According to optB88-vdW//rev-vdW-DF2, the reaction RhH(CO)4* + O* → RhH(CO)3* + CO2* on Rh(111) (remark: the same calculation in rev-vdW-DF2 missed its lab check; a bond is so stretched that an adsorbate may be little more than its pieces; the barrier may be far too high, as the path may not begin at the reactant's lowest pose; only an estimate, as no saddle converged) has an activation energy relative to the separately adsorbed reactants of 1.32 eV. According to rev-vdW-DF2, the reaction TiBr2* + H* → TiBr* + HBr* on Si-terminated C54-TiSi2(111) (remark: this method missed its lab check) has an activation energy relative to the separately adsorbed reactants of 1.42 eV. At the rev-vdW-DF2 level, the surface reaction CHCHCCH(ads) + O(ads) → CHCCHC(ads) + OH(ads) on Ir(211) (remark: this method missed its lab check) shows an activation energy relative to the separately adsorbed reactants of 1.34 eV. According to RPBE//rev-vdW-DF2, the surface reaction Ru(CH3)* + H* = Ru* + CH4* on the (0001) facet of Ru (remark: only an estimate, as no saddle converged) has an activation energy relative to the separately adsorbed reactants of 0.81 eV. At the r2SCAN+rVV10//rev-vdW-DF2 level, the reaction MoO2Cl2* + Si(CH3)3* → MoO2Cl* + SiCl(CH3)3* on Mo(110) (remark: the same calculation in rev-vdW-DF2 missed its lab check) shows an activation energy relative to the separately adsorbed reactants of 2.55 eV. At the optB88-vdW//rev-vdW-DF2 level, the reaction H2* + Cl* → HCl* + H* on Si-terminated PtSi(011) (axes b < a < c) (remark: the same calculation in rev-vdW-DF2 missed its lab check) shows an activation energy relative to the separately adsorbed reactants of 1.23 eV. According to rev-vdW-DF2, the reaction 2 NH2* → NH3* + NH* on Hf/N-terminated HfN(100) (remark: this method missed its lab check; the program warned about an electronic state; the top lies below the separated reactants or products) has an activation energy relative to the separately adsorbed reactants of 0.75 eV.